Simulation summary

GGA-PBEsol run on CsK2Cu3As2 [R-3m] finished: aggregate shear-wave velocity VS = 1.803 km/s, θD from the mean sound velocity = 204.1 K
GGA-PBEsol run on Co2ZrAs2 [I4/mmm, No. 139] finished: aggregate shear-wave velocity VS = 2.506 km/s, θD from the mean sound velocity = 346.7 K
r²SCAN run on Mg2SnSiO6 [R3] finished: aggregate shear-wave velocity VS = 4.633 km/s, θD from the mean sound velocity = 712.7 K
GGA-PBEsol run on CdZn3Se3Te [Pmm2] finished: aggregate shear-wave velocity VS = 2.045 km/s, θD from the mean sound velocity = 233.0 K
r²SCAN run on Rb3KI4Br2Cl2 [P1, No. 1] finished: aggregate shear-wave velocity VS = 1.079 km/s, θD from the mean sound velocity = 102.9 K
GGA-PBEsol run on Fe3Mo3Pt2 [R32] finished: aggregate shear-wave velocity VS = 2.437 km/s, θD from the mean sound velocity = 342.4 K
GGA-PBEsol run on GaAlIn2Ba4O10 [Imm2, No. 44] finished: aggregate shear-wave velocity VS = 2.934 km/s, θD from the mean sound velocity = 392.6 K
GGA-PBEsol run on BaGa2O4 (barium gallate) [Ama2, No. 40] finished: aggregate shear-wave velocity VS = 2.454 km/s, θD from the mean sound velocity = 327.8 K
r²SCAN run on NbAu3Se2Te2 [Cmm2, No. 35] finished: aggregate shear-wave velocity VS = 1.513 km/s, θD from the mean sound velocity = 162.7 K
GGA-PBEsol run on HfZn2O4 [Pbam, No. 55] finished: aggregate shear-wave velocity VS = 2.804 km/s, θD from the mean sound velocity = 413.8 K
GGA-PBEsol run on PbSnSSe [Cm, No. 8] finished: aggregate shear-wave velocity VS = 2.045 km/s, θD from the mean sound velocity = 228.3 K
GGA-PBEsol run on AlZnCuTi [Pmmm, No. 47] finished: aggregate shear-wave velocity VS = 3.177 km/s, θD from the mean sound velocity = 437.6 K